First-principles data

CsAuClF2 (space group C2/m), (100)-oriented surface, 9.4 Å film by PBEsol+D3(BJ) (remark: doubtful: it includes the strain energy of another functional's geometry) => surface energy 0.31 J/m2
BaCaZnAs2 (space group Cmc2_1) by GGA-PBEsol => energy of formation -0.99 eV/atom
Mg5Rh4Pd (space group P4/mmm) by GGA-PBEsol => lowest optical phonon at the zone centre (negative if imaginary) 69.97 cm⁻¹
MgRuCoSi (space group F-43m), (110)-oriented surface, 6.2 Å film by r²SCAN => work function 4.24 eV
Na2PbMnCl6 (space group R3), substitutional chromium on the manganese site (CrMn), 1 in 4 by r²SCAN => lattice constant a 6.907 Å, lattice constant c 18.65 Å, mean distance from the doped site to its 6 nearest neighbours 2.508 Å, change in volume per atom -0.246 %
SrScCuSeTe2 (space group Cmcm), (110)-oriented surface, 4.0 Å film by r²SCAN => electron affinity 3.84 eV
ordered YZn2Ga0.5Al1.5 (space group P-4m2) by r2SCAN+SOC => density of states within about 0.4 eV of the Fermi level 0.259 states/eV per atom
RhPt8Pd2 (space group C2/m) by r²SCAN => volume 15.1 Å³/atom
TiNbRu2 (space group P4/mmm) by OFR2 => density of states within about 0.2 eV of the Fermi level 0.816 states/eV per atom
ordered Ba0.5Ca0.5S (space group P6_3/mmc), (11-20)-oriented surface, 10.4 Å film by MGGAC => ionization energy 4.21 eV
Y5ScCu4 (space group P4/mmm), (110) surface, 7.3 Å film by HISS => computed band gap 0.00 eV
manganese(II) nitride (space group R-3c) by r²SCAN => lattice constant a 4.981 Å, lattice constant c 14.02 Å, density 6.375 g/cm³, mean distance to the nearest neighbour 1.984 Å, shortest distance between two atoms 1.984 Å
Mg2Ga2Al3 (space group C2/m) by PET-OMat-S (machine-learned potential) => energy of formation -0.03 eV/atom
Sr6PtBi2 (space group P-62m), K substituting for Sr (11-fold site), 1 in 18 by GGA-PBEsol => substitution energy 0.58 eV
La3MnAlS7 (space group P63), Lu substituting for La, 1 in 6 by r2SCAN+rVV10 (remark: not the ground state) => net spin moment of the cell 10 μB, largest spin moment on one atom 4.280 μB
Ag2GaS3 (space group Cc), substitutional arsenic on the sulfur site (AsS) (site 3 of 3), 1 in 24 by DFT-LDA => density of states within about 0.4 eV of the Fermi level 0.517 states/eV per atom